{"compound": "Ti₄Co₇Ge₆", "space_group": "Im3̄m, No. 229", "system": "lithium substituting for titanium, 1 in every 8 substituted", "method": "PET-OMat-S (machine-learned potential)", "substitution energy [eV]": 0.93}
{"compound": "Y₄IrTe₃", "space_group": "Cmmm, No. 65", "system": "lanthanum substituting for yttrium (next to 2 Ir and 4 Te), 1 in every 16 substituted", "method": "HSE06 hybrid DFT", "substitution energy [eV]": -0.42}
{"compound": "Cd₂GeAs₄", "space_group": "Pnma, No. 62", "system": "vanadium substituting for cadmium, 1 in every 8 substituted", "method": "r2SCAN meta-GGA", "substitution energy [eV]": 0.28}
{"compound": "δ-Pd₂Al₃", "system": "tungsten substituting for palladium, 1 in every 18 substituted", "method": "MS-PBEl", "remark": "doubtful: it includes the strain energy of another functional's geometry", "substitution energy [eV]": 3.88}
{"compound": "Pd₄In₃", "space_group": "R3̄, No. 148", "system": "zinc substituting for indium, 1 in every 12 substituted", "method": "HSE06 hybrid DFT", "substitution energy [eV]": 0.22}
{"compound": "Nb₂Tl₅S₄Br₉", "space_group": "C2/m, No. 12", "system": "cadmium substituting for thallium (6-fold site), 1 in every 10 substituted", "method": "r2SCAN meta-GGA", "substitution energy [eV]": 1.37}
{"compound": "CdAl₂S₃Se", "space_group": "P1, No. 1", "system": "phosphorus substituting for selenium, 1 in every 5 substituted", "method": "r²SCAN+D4", "remark": "doubtful: it includes the strain energy of another functional's geometry", "substitution energy [eV]": 2.15}
{"compound": "nine-layer rhombohedral barium ruthenate", "system": "sulfur substituting for oxygen (site 2 of 2), 1 in every 18 substituted", "method": "WC", "remark": "doubtful: it includes the strain energy of another functional's geometry", "substitution energy [eV]": 2.40}
{"compound": "Ba₂PdZn₄Ge₃", "space_group": "C222, No. 21", "system": "gallium substituting for zinc (site 1 of 3), 1 in every 12 substituted", "method": "r2SCAN meta-GGA", "remark": "doubtful: it includes the strain energy of another functional's geometry", "substitution energy [eV]": -0.05}
{"compound": "YSc₂Pd₄Zn", "space_group": "R3̄m, No. 166", "system": "lithium substituting for zinc, 1 in every 4 substituted", "method": "MACE-MPA-0 (machine-learned potential)", "substitution energy [eV]": 0.13}
{"compound": "Yb2InGe2", "space_group": "P4/mbm", "system": "Ag substituting for In, 1 in 6", "method": "HSE06 hybrid DFT", "remark": "doubtful: it includes the strain energy of another functional's geometry", "substitution energy [eV]": 0.43}
{"compound": "BaMg2", "space_group": "P63/mmc", "system": "La substituting for Ba, 1 in 12", "method": "HSE06 hybrid DFT", "remark": "doubtful: it includes the strain energy of another functional's geometry", "substitution energy [eV]": 0.08}
{"compound": "Zr5Te6", "space_group": "P-3m1", "system": "K substituting for Zr (site 1 of 4), 1 in 15", "method": "r²SCAN+SOC", "remark": "doubtful: it includes the strain energy of another functional's geometry", "substitution energy [eV]": 1.52}
{"compound": "cubic NaO₃Cl", "system": "magnesium substituting for sodium, 1 in every 8 substituted", "method": "HSE06 hybrid DFT", "remark": "doubtful: it includes the strain energy of another functional's geometry", "substitution energy [eV]": 2.64}
{"compound": "Mg₃HgTe₄", "space_group": "P4̄3m, No. 215", "system": "gallium substituting for mercury, 1 in every 4 substituted", "method": "SOGGA11", "substitution energy [eV]": 0.84}
{"compound": "RhPt₃", "space_group": "I4/mmm, No. 139", "system": "iron substituting for rhodium, 1 in every 8 substituted", "method": "r2SCAN meta-GGA", "remark": "doubtful", "substitution energy [eV]": -1.36}